Calculated properties

Formula; Symmetry; Method; Remark; Pugh's ratio B/G; Longitudinal speed of sound [km/s]; Transverse elastic wave velocity v_t [km/s]; Average sound velocity [km/s]; T_D [K]; Lower limit of lattice thermal conductivity [W/(m K)]
hexagonal Au2In3IrY3; #189; r2SCAN; metallic, and in good metals electrons carry most of the heat; 2.43; 3.96; 2.04; 2.29; 242; 0.56
YPdPt4; F-43m; r2SCAN; metallic, and in good metals electrons carry most of the heat; 2.43; 4.42; 2.28; 2.55; 293; 0.74
hexagonal ordered Ba0.5Ca0.5Sn3; #187; r2SCAN; metallic, and in good metals electrons carry most of the heat; 2.80; 2.90; 1.43; 1.60; 154; 0.33
monoclinic CuFeMnTe3; #11; r²SCAN+rVV10; metallic, and in good metals electrons carry most of the heat; 1.76; 2.67; 1.52; 1.69; 174; 0.38
cubic Ba4LiO12Sb3; #229; r2SCAN; -; 1.49; 5.83; 3.47; 3.84; 474; 1.2
monoclinic CaCuTe3Y; #11; r²SCAN+rVV10; -; 2.22; 3.50; 1.86; 2.07; 201; 0.42
CrPS4; C2/m; r²SCAN+rVV10; -; 1.53; 4.58; 2.70; 3.00; 327; 0.75
Mn2Rh3Sb; P-3m1; r2SCAN; metallic, and in good metals electrons carry most of the heat; 2.37; 5.41; 2.81; 3.14; 380; 1.0
clinopyroxene CaZnGe2O6; C2/c; r2SCAN; -; 2.17; 6.02; 3.22; 3.59; 468; 1.3
trigonal CMn4NZn2; #164; r2SCAN; metallic, and in good metals electrons carry most of the heat; 1.27; 5.90; 3.66; 4.03; 531; 1.4
SrBi2ScO6; R3; r2SCAN; -; 3.64; 4.63; 2.08; 2.34; 282; 0.80
tetragonal Cu12GaSi3; #123; r2SCAN; metallic, and in good metals electrons carry most of the heat; 2.50; 5.51; 2.81; 3.15; 413; 1.2